| Formula | Symmetry | Case | Method | Heat of solution of O on C's site [eV] | Heat of solution of O on C's site at saturation [eV] | Change of volume by one atom of O on C's site [Å³] |
|---|---|---|---|---|---|---|
| hexagonal tungsten carbide | P6̄m2, No. 187 | O at infinite dilution | r2SCAN meta-GGA | -2.51 | 0.64 | -0.1 |
| Ti₅VC₄ | C2/m, No. 12 | O at infinite dilution | r2SCAN meta-GGA | -5.60 | 0.04 | -0.2 |
| HfAl₄C₄ | P3̄m1, No. 164 | O at infinite dilution | r2SCAN meta-GGA | -5.88 | -0.62 | -4.3 |
| Nb2C | P-3m1 | dilute O solute | r2SCAN meta-GGA | -3.84 | 0.59 | -1.3 |
| Ti2V3C4 | C2/m | dilute O solute | r2SCAN meta-GGA | -3.99 | 1.29 | -0.3 |
| Y₄C₅ | Pbam, No. 55 | O at infinite dilution | r2SCAN meta-GGA | -5.60 | 0.97 | -7.3 |
| Zr₅NbC₅ | C2/m, No. 12 | O at infinite dilution | r2SCAN meta-GGA | -5.41 | 0.38 | -0.1 |